Simulation summary

VRu2Si (P4/mmm, No. 123), vanadium-site Mo (Mo(V)), 1 in 8 by r²SCAN+rVV10 → net magnetic moment of the simulation cell (spin only) 7.984 μB, max. atomic spin moment ms 1.275 μB
Al2GaTe3 (C2/m, No. 12) by SCAN (remark: doubtful: it includes the strain energy of another functional's geometry) → formation enthalpy -0.2 eV atom⁻¹
Mg2Al2Se5 (P-3m1, No. 164), Al-site Zn (ZnAl), 1 in 8 by MS1 (remark: doubtful: it includes the strain energy of another functional's geometry) → ΔE_sub 1.5 eV
Ti3TaMn2 (P4/mmm, No. 123), (101) surface plane, 11.3 Å film by r²SCAN+rVV10 → WF 3.8 eV
Na5AsO4Te (P4/nmm) by PBEsol → single-crystal elastic constant C44 16.25 GPa, maximum phonon frequency at Γ (simulation cell) 812.7 cm^-1, polycrystalline Poisson's ratio ν (Hill average) 0.299, polycrystalline P-wave velocity 4.215 km s⁻¹, aggregate shear-wave velocity VS 2.259 km s⁻¹, Debye temperature from elastic constants 276.4 K
BaPtGa (P4/nmm, No. 129), (100) surface plane, 4.6 Å film by rev-vdW-DF2 → WF 2.3 eV
ordered W1.5Mo1.5Al (R32, No. 155), neutral antisite Al on the Mo sublattice (AlMo), 32-atom cell, from the pure elements by rev-vdW-DF2 (remark: doubtful: it includes the strain energy of another functional's geometry) → energy of formation 1.0 eV
ZrNb2MoS8 (P3m1, No. 156), Nb-site Cr (CrNb) (site 1 of 2), 1 in 6 by r²SCAN+rVV10 (remark: doubtful: it includes the strain energy of another functional's geometry) → ΔE_sub 1.3 eV
NdAgSn (P63mc, No. 186) by MS1 → DOS within ~0.2 eV of EF 1.899 states/eV per atom, spin polarization ratio near the Fermi energy 79.60 %, max. atomic spin moment ms 2.931 μB
WSTe (Pmma, No. 51), two-dimensional structure, 3 layers by TASK → ionization potential (IP) 4.8 eV
NbZn2Ga (P4/mmm, No. 123), neutral antisite Nb on the Ga sublattice (NbGa), 32-atom cell, from the pure elements by PET-MAD-S 1.6 (machine-learned potential) → energy of formation 1.3 eV
TiSiGe (Fdd2, No. 43) by r2SCAN → lattice parameter along the a axis 4.912 Å, cell parameter along the b axis 8.642 Å, length of lattice vector c 8.423 Å, density ρ 5.521 g/cc, mean NN distance 2.578 Å, shortest nearest-neighbor distance 2.576 Å
NaLiTe (Pnma), (010) surface, 4.6 Å film by rSCAN → ionization potential (IP) 4.5 eV
NiCuSb2 (P-3m1), (10-10) surface, 3.5 Å film by PET-MAD-S 1.6 (machine-learned potential) → surface formation energy 0.6 J/m²
Ga8P6AsSb (Amm2, No. 38), neutral missing P atom (VP) (site 3 of 3), 32-atom cell, from the pure elements by LDA (remark: doubtful: it includes the strain energy of another functional's geometry) → energy of formation 3.5 eV
RhCu2 (P-3m1, No. 164), Rh-site Co (CoRh), 1 in 9 by rev-vdW-DF2 (remark: doubtful: it includes the strain energy of another functional's geometry) → ΔE_sub 0.1 eV